## Ag4 In4 Sr3 (Immm, no. 71), (100) slab, Ag4 In4 Sr3-terminated, with Ag4 In4 Sr3 beneath
r2SCAN meta-GGA results
outward displacement of the outermost Ag atoms relative to the slab centre: -0.11 Å
outward displacement of the outermost In atoms relative to the slab centre: 0.06 Å

## Ga2 Rh3 Sc1 (P-3m1, no. 164), (11-20) slab, Ga2 Rh3 Sc1-terminated, with Ga2 Rh3 Sc1 beneath
r2SCAN meta-GGA results
outward displacement of the outermost Sc atoms relative to the slab centre: 0.14 Å
outward displacement of the outermost Ga atoms relative to the slab centre: 0.09 Å

## Ba1 La1 Pt2 Zn2 (P-3m1, no. 164), (10-10) slab, PtZn-terminated, with BaLa beneath
r2SCAN meta-GGA results
outward displacement of the outermost Pt atoms relative to the slab centre: -0.27 Å
outward displacement of the outermost Zn atoms relative to the slab centre: 0.05 Å

## As1 Bi1 In2 (I-42d, no. 122), (001) slab, terminated by half a layer of In, with BiAs beneath
r2SCAN+rVV10 results
outward displacement of the outermost In atoms relative to the slab centre: -1.34 Å

## δ′-SrSiO3 (P21/c), (10-2) surface, ending in O (out of SrO) over Sr (out of SrO) and Si
r2SCAN meta-GGA results
outward displacement of the outermost O atoms relative to the slab centre: -0.07 Å

## SrMn2Sb2 (P-3m1), (10-12) surface, ending in Sb over Mn
r2SCAN+rVV10 results
outward displacement of the outermost Sb atoms relative to the slab centre: 0.06 Å

## selenium(IV) oxide (P42/mbc, no. 135), (110) slab, terminated by half a layer of O, with Se beneath
r2SCAN+rVV10 results
outward displacement of the outermost O atoms relative to the slab centre: -0.17 Å

## Cs3AlGe2O7 (C2/c), (110) surface, ending in half a plane of Cs4O2 over Ge
r2SCAN meta-GGA results
outward displacement of the outermost O atoms relative to the slab centre: 0.02 Å

## Sn1 Yb2 (P63/mmc, no. 194), (11-20) slab, Sn1 Yb2-terminated, with Sn1 Yb2 beneath
r2SCAN meta-GGA results
outward displacement of the outermost Sn atoms relative to the slab centre: 0.00 Å

## Mg5 Rh1 Y1 (Cmcm, no. 63), (100) slab, Mg5 Rh1 Y1-terminated, with Mg5 Rh1 Y1 beneath
r2SCAN meta-GGA results
outward displacement of the outermost Rh atoms relative to the slab centre: -0.33 Å
outward displacement of the outermost Y atoms relative to the slab centre: -0.14 Å

## Hg3CdSe4 (Pmn21), (010) surface, ending in Hg2Se2 over HgCdSe2
r2SCAN+rVV10 results
outward displacement of the outermost Se atoms relative to the slab centre: 0.26 Å
outward displacement of the outermost Hg atoms relative to the slab centre: -0.68 Å

## double perovskite LiSm2OsO6, (001) slab, terminated by half a layer of Sm2O2, with 2 O, LiOs, 2 O, Sm2O2 and 2 O beneath
r2SCAN meta-GGA results
outward displacement of the outermost O atoms relative to the slab centre: 0.05 Å
outward displacement of the outermost Sm atoms relative to the slab centre: -0.36 Å

## Cl8 O3 P2 Sn1 (P-1, no. 2), (010) slab, Cl-terminated, with Cl, Cl and Cl beneath
r2SCAN+rVV10 results
outward displacement of the outermost Cl atoms relative to the slab centre: -0.02 Å

## F6 Ir1 Ni1 (P-31c, no. 163), (0001) slab, terminated by half a layer of Ni, with 3 F beneath
r2SCAN meta-GGA results
outward displacement of the outermost Ni atoms relative to the slab centre: -2.10 Å

## strontium pyroantimonate weberite, (001) slab, terminated by half a layer of O, with half a layer of Sr2Sb2, half a layer of O and O beneath
r2SCAN meta-GGA results
outward displacement of the outermost O atoms relative to the slab centre: 0.11 Å

## Cr1 Cs1 O7 P2 (P21/c, no. 14), (001) slab, O-terminated, with O and Cs beneath
r2SCAN+U results
outward displacement of the outermost O atoms relative to the slab centre: 0.05 Å

## TiAl3-type TaNi3, (112) slab, TaNi3-terminated, with TaNi3 beneath
r2SCAN meta-GGA results
outward displacement of the outermost Ni atoms relative to the slab centre: -0.03 Å
outward displacement of the outermost Ta atoms relative to the slab centre: -0.08 Å

## Ba2 O4 Rh1 (I4/mmm, no. 139), (110) slab, terminated by half a layer of O, with Ba2RhO2 beneath
r2SCAN meta-GGA results
outward displacement of the outermost O atoms relative to the slab centre: -0.17 Å

## Ba1 Mg2 P2 (I4/mmm, no. 139), (001) slab, terminated by half a layer of Ba, with P beneath
r2SCAN meta-GGA results
outward displacement of the outermost Ba atoms relative to the slab centre: -0.62 Å

## Fe2 O9 Sr3 W1 (C2/m, no. 12), (001) slab, terminated by half a layer of Fe2O2, with O beneath
r2SCAN+U results
outward displacement of the outermost Fe atoms relative to the slab centre: -0.20 Å
outward displacement of the outermost O atoms relative to the slab centre: 0.09 Å

## froodite (PdBi2), (001) slab, Bi-terminated, with Bi and Pd beneath
r2SCAN meta-GGA results
outward displacement of the outermost Bi atoms relative to the slab centre: -0.12 Å

## Hf1 Ru2 Y1 (P4/mmm, no. 123), (001) slab, terminated by half a layer of Y, with Ru beneath
r2SCAN meta-GGA results
outward displacement of the outermost Y atoms relative to the slab centre: -0.26 Å

## TiP-type zirconium monoarsenide (P63/mmc, no. 194), (10-10) slab, terminated by As (out of Zr2As), with 2 Zr (out of Zr2As) and 2 As beneath
r2SCAN meta-GGA results
outward displacement of the outermost As atoms relative to the slab centre: -0.19 Å

## Pd2 Sn4 Sr3 (C2/m, no. 12), (010) slab, Pd2 Sn4 Sr3-terminated, with Pd2 Sn4 Sr3 beneath
r2SCAN meta-GGA results
outward displacement of the outermost Sr atoms relative to the slab centre: -0.04 Å
outward displacement of the outermost Pd atoms relative to the slab centre: -0.35 Å

## Ag1 Li2 Sn1 (F-43m, no. 216), (110) slab, Ag1 Li2 Sn1-terminated, with Ag1 Li2 Sn1 beneath
r2SCAN meta-GGA results
outward displacement of the outermost Ag atoms relative to the slab centre: -0.27 Å
outward displacement of the outermost Sn atoms relative to the slab centre: 0.10 Å

## C3 N1 Y8 (R-3m, no. 166), (0001) slab, terminated by 4 Y, with C3N beneath
r2SCAN+rVV10 results
outward displacement of the outermost Y atoms relative to the slab centre: -0.01 Å

## NaHSO4·H2O (Cc, no. 9), (010) slab, terminated by O (out of HO), with H (out of HO) and H beneath
r2SCAN meta-GGA results
outward displacement of the outermost O atoms relative to the slab centre: 0.02 Å

## P1 Rh1 S1 (Pca21, no. 29), (010) slab, S-terminated, with Rh beneath
r2SCAN meta-GGA results
outward displacement of the outermost S atoms relative to the slab centre: 0.04 Å

## Mg5 S4 Se1 (I4/mmm, no. 139), (110) slab, Mg5 S4 Se1-terminated, with Mg5 S4 Se1 beneath
r2SCAN meta-GGA results
outward displacement of the outermost Se atoms relative to the slab centre: 0.29 Å
outward displacement of the outermost S atoms relative to the slab centre: 0.01 Å

## Sn2 Y1 (Cmcm, no. 63), (001) slab, terminated by half a layer of Sn2 Y1, with Sn2 Y1 beneath
r2SCAN meta-GGA results
outward displacement of the outermost Y atoms relative to the slab centre: -0.01 Å

## protactinium pentachloride (C2/c, no. 15), (010) slab, Cl-terminated, with 2 Cl beneath
r2SCAN+rVV10 results
outward displacement of the outermost Cl atoms relative to the slab centre: 0.01 Å

## Ba4 Br2 Si3 (P21/c, no. 14), (10-1) slab, Ba-terminated, with Ba and Br beneath
r2SCAN+rVV10 results
outward displacement of the outermost Ba atoms relative to the slab centre: -0.21 Å